Computed values

DD-r²SCAN run on α-quartz silica, Al_Si–H_i pair, M_tot = 1 μ_B at q = -1, M_tot = 0 μ_B at q = -2 (remark: one charge is never the lowest (negative U); the pair isn't bound at some charges; one vibration describes it poorly; such values missed their lab check) finished: Huang Rhys factor (charge -1, from the geometry of charge -2) = 67, effective phonon energy (charge -1, along the -1/-2 configuration coordinate) = 39 meV, Huang Rhys factor (charge -2, from the geometry of charge -1) = 35, effective phonon energy (charge -2, along the -1/-2 configuration coordinate) = 71 meV, emission width at 0 K (hole capture at charge -2) = 0.74 eV
r²SCAN with HSE06 band edges run on Ga7AlAs8 (F-43m), interstitial Ru, an ordered alloy (remark: a lower state may be missing; spin-orbit coupling matters here, and is left out; less sure for a partly filled d or f shell; a charge may not be stable) finished: transition level above valence band (+2/+1) = 0.28 eV, transition level below conduction band (+2/+1) = 1.21 eV
r²SCAN+rVV10 run on EtSH adsorbed on fluorinated hexagonal La2O3(0001), with 15.0 F per nm², adsorbed as the whole molecule, 0.83 per square nanometre (remark: not checked against measurements; one of several forms of this termination; the surface is metastable, as it has a lower form) finished: adsorption energy (negative if bound) = -0.72 eV
DD-PBE0 on HSE06 geometries run on wurtzite AlN (P63mc), Ca on Al's site, charge 0, spin 1/2, about Cs symmetry, nucleus: Al with 4 N at 1.88 to 1.90 Å, 3.27 Å from the atom with the most spin finished: quadrupole coupling eQVzz/h of ²⁷Al = 1.80 MHz, net spin on the atom (in its Voronoi cell) = -0.001 electrons
r2SCAN run on ceria (Fm-3m, no. 225), (110) cleavage, fluorite phase, cleavage across a 1.92 Å interlayer gap, exposing cerium and oxygen on each face (remark: not checked against measurements) finished: rigid work of separation (both faces together, unrelaxed) = 2.98 J/m², peak traction (in rigid separation) = 20.3 GPa, opening at the peak traction = 0.52 Å, rigid work of separation per broken bond = 0.49 eV
HSE06 on r²SCAN+rVV10 geometries run on polar orthorhombic (Pca21) Hf0.5Zr0.5O2 with Ba on 6.25% of the cation sites and compensating vacancies on 3.12% of the O sites, clamped to the polar phase's (001) plane at -2% biaxial strain, in its own lowest orientation, one quasi-random Hf15Zr15Ba2O62 cell (remark: not checked against measurements) finished: highest filled level relative to the polar Pca21 film's (aligned at the anions) = -0.08 eV, lowest empty level relative to the polar Pca21 film's (aligned at the anions) = -0.09 eV
HSE06 run on rhombohedral molybdenum disulfide, Ga_Mo (remark: a charge may not be stable; not checked against measurements) finished: transition level below conduction band (-2/-3) = 0.11 eV
r²SCAN+rVV10 run on borosilicate glass with four B to 15 Si (modelled as Si30B8O72), one triplet O2 molecule, at one cell's lowest site, centred 3.13 Å from the nearest atom of the undisturbed glass, closest contact O to B 3.00 Å, at rest (remark: the glass is a bond-switching model; the search can miss sites where the gas takes an electron or reacts) finished: Bader charge of the molecule = -0.01 e, share of the free molecule's spin that stays on it = 0.99, bond length in the molecule = 1.224 Å, largest displacement of an atom of the glass = 0.08 Å, strain energy of the glass = 0.00 eV